tetragonal Ti2OF5 (I4/mmm, no. 139), (112) slab, outermost layer a half-occupied layer of Ti2F2, subsurface OF3
functional: r²SCAN
work function: 5.14 eV

tetragonal La4SnBi2 (I-42d, no. 122), (001) slab, outermost layer a half-occupied layer of La, subsurface Sn
functional: r2SCAN+rVV10
work function: 2.78 eV

Sb8Te3 (R-3m), (0001) surface, ending in Te over Sb
functional: r2SCAN+rVV10
work function: 4.39 eV

Pr2Tl (Pmmn), (100) surface, ending in Pr2Tl over Pr2Tl
functional: r²SCAN
work function: 3.41 eV

monoclinic CeErS3 (P2_1/m, no. 11), (100) slab, outermost layer S, subsurface Er (out of ErS), S (out of ErS) and CeS
functional: r²SCAN
work function: 4.26 eV

cubic ZrNi4Sn (F-43m, no. 216), (111) slab, outermost layer Sn, subsurface Ni
functional: r²SCAN
work function: 4.64 eV

orthorhombic BaSrZn3 (Cmcm, no. 63), (0121) slab, outermost layer Ba, subsurface Zn (out of Sr2Zn6), Ba, Sr2Zn5 (out of Sr2Zn6) and Ba
functional: r2SCAN+rVV10
work function: 2.87 eV

triclinic Rh3Ga5 (P-1, no. 2), (01-1) slab, outermost layer a half-occupied layer of Ga, subsurface 2 Ga and Rh
functional: r²SCAN
work function: 4.53 eV

trigonal Ti10Si7 (P-31m, no. 162), (0001) slab, outermost layer 3 Ti, subsurface 3 Si
functional: r²SCAN
work function: 4.01 eV

tetragonal LaIr2SnP (P4/nmm, no. 129), (001) slab, outermost layer La, subsurface Ir
functional: r²SCAN
work function: 2.23 eV

monoclinic Nb2O3 (C2/c, no. 15), (001) slab, outermost layer Nb, subsurface 3 O
functional: r²SCAN
work function: 3.98 eV

hexagonal ZnTi3N2 (P6_3/mmc, no. 194), (0001) slab, outermost layer Zn, subsurface Ti
functional: r²SCAN
work function: 4.35 eV

cubic ScPdPtGa (F-43m, no. 216), (111) slab, outermost layer Pd, subsurface Ga
functional: r²SCAN
work function: 4.30 eV

rhombohedral AgMo6S8 (R-3, no. 148), (10-11) slab, outermost layer a half-occupied layer of Ag, subsurface S
functional: r²SCAN
work function: 5.10 eV

CuSnIrS4 (Imma), (100) surface, ending in half a plane of Sn over S
functional: r²SCAN
work function: 5.17 eV

tetragonal Mo2Si (I4/mcm, no. 140), (110) slab, outermost layer Mo, subsurface 2 Si
functional: r²SCAN
work function: 4.13 eV

rhombohedral Cr2AlC (R3m, no. 160), (0001) slab, outermost layer Al, subsurface Cr
functional: r²SCAN
work function: 4.31 eV

orthorhombic Pr3Tl5 (Cmcm, no. 63), (001) slab, outermost layer a half-occupied layer of Tl, subsurface PrTl3
functional: r²SCAN
work function: 3.75 eV

trigonal Nb10Si6C (P-31m, no. 162), (10-10) slab, outermost layer 2 Si, subsurface 2 Nb
functional: r²SCAN
work function: 4.66 eV

tetragonal CaPtCuSi2 (I-4m2, no. 119), (001) slab, outermost layer a half-occupied layer of Ca, subsurface Si
functional: r²SCAN
work function: 2.22 eV

hexagonal NbC (P6_3/mmc, no. 194), (10-11) slab, outermost layer C, subsurface Nb, a half-occupied layer of Nb, 2 C (out of 3 C), C, a half-occupied layer of Nb and Nb
functional: r²SCAN
work function: 4.28 eV
lab value: NbC (Fm-3m): work function = 4.02 eV (298 K)

tetragonal Ba4Bi3O10 (I4/mmm, no. 139), (103) slab, outermost layer BiO, subsurface O and BiO
functional: r²SCAN
work function: 3.96 eV

hexagonal ThAu2 (P6/mmm, no. 191), (0001) slab, outermost layer Th, subsurface 2 Au
functional: r²SCAN
work function: 2.82 eV

rhombohedral CaAu3Al7 (R-3c, no. 167), (0001) slab, outermost layer a half-occupied layer of Ca, subsurface 3 Al
functional: r²SCAN
work function: 3.63 eV

trigonal Mg2Pd3Cu (P-3m1, no. 164), (0001) slab, outermost layer Mg, subsurface Pd
functional: r²SCAN
work function: 3.19 eV

hexagonal Pt2Sn3 (P6_3/mmc, no. 194), (10-11) slab, outermost layer Sn, subsurface Sn
functional: r²SCAN
work function: 4.54 eV

tetragonal Mn3Co4Ge (I4/mmm, no. 139), (001) slab, outermost layer 2 Co, subsurface 2 Mn
functional: r²SCAN
work function: 4.18 eV

orthorhombic Sc3Se4 (Cmmm, no. 65), (201) slab, outermost layer Sc3Se4, subsurface Sc3Se4
functional: r²SCAN
work function: 3.82 eV

tetragonal SrNiGe3 (I4mm, no. 107), (101) slab, outermost layer Sr, subsurface Ge and Ni
functional: r²SCAN
work function: 1.91 eV

triclinic Tb6IrBr10 (P-1, no. 2), (201) slab, outermost layer TbBr3 (out of Tb6IrBr10), subsurface Tb5IrBr7 (out of Tb6IrBr10) and Tb6IrBr10
functional: r2SCAN+rVV10
work function: 3.57 eV

TmCd3 (Cmcm), (110) surface, ending in Cd over Cd and Cd
functional: r²SCAN
work function: 4.03 eV

monoclinic Mn2Al9 (P2_1/c, no. 14), (001) slab, outermost layer Al, subsurface 3 Al
functional: r²SCAN
work function: 4.04 eV